DFT results

[optB88-vdW] trigonal Ti6VW3Si6 (P312): energy of mixing from Ti3V2Si3 and Ti3W2Si3 in the P63/mcm structure = -7.566 meV/atom